DFT results

Within DD-PBE0 on HSE06 geometries, the Be–Al complex (Be_C–Al_C) in diamond (C) (charge +1, spin 1, about C3v symmetry, nucleus: C with 4 C at 1.50 to 1.55 Å, 1.5 Å from the atom with the most spin, mean of 3 alike) is found to have a carbon-13 contact hyperfine coupling of -5.51 MHz, an axial component b of the carbon-13 hyperfine tensor (A∥ = a + 2b) of 0.85 MHz and a spin density integrated over the atom's Voronoi cell of 0.004 electrons.